DFT results

At the r2SCAN with semicore states level, a Zn atom (bonded to 4 O at 1.91 to 2.03 Å) in amorphous InGaZnO4 (defect-free, quenched sample 3) (remark: such values missed their lab check; a learned potential made the glass) shows a quadrupole coupling C_Q of ⁶⁷Zn of 17.9 MHz.